## CaAu5 (F-43m), -2% biaxial strain in the (111) plane
GGA-PBEsol results
mean density of states in a window of roughly ±0.2 eV centred on E_F: 0.334 states/eV per atom
strain energy per atom: 10.73 meV atom⁻¹
half-trace of the in-plane stress tensor (compression negative): -4.550 GPa

## Cd4SeTe3 (P3m1), -2% biaxial strain in the (0001) plane
GGA-PBE results
remark: doubtful: the gap is so narrow that the bands may be inverted
hole effective mass (harmonic mean over directions): 0.117 m₀

## TaMnFe4 (P-6m2), fixed VMnFe4 cell
GGA-PBEsol results
remark: doubtful
spin polarization ratio near the Fermi energy: 0.88 %
maximum site-projected spin moment: 1.798 μ_B

## HgMnSi (F-43m), fixed AuMnSi cell
r²SCAN results
mean density of states in a window of roughly ±0.2 eV centred on E_F: 0.309 states/eV per atom
⟨v_F⟩: 6.746 10⁵ m/s
spin polarization ratio near the Fermi energy: -18.48 %
maximum site-projected spin moment: 4.186 μ_B